According to HSE, Sb substituting for Ge (3-fold site) in ZrGe2N4 (R3m) (1 in 8) has a computed max. energy gap near E$_F$ of 0.607 eV and a computed E$_{LUMO}$ − E$_{HOMO}$ of 0.000 eV.
At the HSE level, S at the O position (S$_\text{O}$) in Cu$_2$CdO$_4$ (I4$_1$/a, #88) (1 in every 16 substituted) shows a computed max. energy gap near E$_F$ of 1.325 eV and a computed E$_{LUMO}$ − E$_{HOMO}$ of 1.325 eV.
According to DFT-LDA, a neutral native Sn interstitial (Sn$_\text{i}$) in BaSn$_2$O$_3$ (Pnna, #52) (24-atom simulation cell) has a computed max. energy gap near E$_F$ of 0.617 eV and a computed E$_{LUMO}$ − E$_{HOMO}$ of 0.617 eV.
At the HSE level, P at the O position (P$_\text{O}$) (site 1 of 3) in hexagonal perovskite Ba$_5$Ta$_4$O$_{15}$ (1 in every 15 substituted) (remark: doubtful) shows a computed max. energy gap near E$_F$ of 1.038 eV, a total magnetic moment per cell of 0.500 μB and a maximum local spin moment of 0.192 μB. In experiments on undoped Ba5Ta4O15 (layered perovskite type, P-3m1), the band gap is 3.9 eV (powder).
According to SCAN, InAl$_2$Sb$_3$ (Pm, #6) has a computed max. energy gap near E$_F$ of 0.927 eV and a computed E$_{LUMO}$ − E$_{HOMO}$ of 0.927 eV.
According to TM, calcium nitride hydride (R$\bar{3}$m, #166) has a computed max. energy gap near E$_F$ of 1.783 eV and a computed E$_{LUMO}$ − E$_{HOMO}$ of 1.783 eV.
According to mBEEF, Cs$_2$NH$_5$ (Cm, #8) has a computed max. energy gap near E$_F$ of 3.335 eV and a computed E$_{LUMO}$ − E$_{HOMO}$ of 3.335 eV.
According to r²SCAN+rVV10, Mn at the Zn position (Mn$_\text{Zn}$) (site 1 of 2) in Mg$_2$CdZn$_2$O$_5$ (Imm2, #44) (1 in every 10 substituted) (remark: doubtful) has a computed max. energy gap near E$_F$ of 0.564 eV.
At the HSE level, Zn substituting for B (4-fold site) in KB3H8 (P21/m) (16.7% Zn) shows a computed max. energy gap near E$_F$ of 3.834 eV, a computed E$_{LUMO}$ − E$_{HOMO}$ of 1.672 eV, a total magnetic moment per cell of 1 μB and a maximum local spin moment of 0.217 μB.
According to HSE, Sn at the Ge position (Sn$_\text{Ge}$) in ZnCr$_2$GeO$_6$ (R3, #146) (1 in every 4 substituted) has a computed max. energy gap near E$_F$ of 4.215 eV, a computed E$_{LUMO}$ − E$_{HOMO}$ of 4.215 eV, a total magnetic moment per cell of 24 μB and a maximum local spin moment of 2.634 μB.
According to HSE, neutral antisite Al on the Y sublattice (Al$_\text{Y}$) in YGa$_2$AlN$_4$ (Pmm2, #25) (32-atom simulation cell) has a computed max. energy gap near E$_F$ of 2.932 eV and a computed E$_{LUMO}$ − E$_{HOMO}$ of 2.932 eV.
At the DD-r²SCANH level, As at the P position (As$_\text{P}$) (site 5 of 7) in Ga$_2$Al$_5$P$_7$ (R3m, #160) (1 in every 21 substituted) shows a computed max. energy gap near E$_F$ of 2.416 eV and a computed E$_{LUMO}$ − E$_{HOMO}$ of 2.416 eV.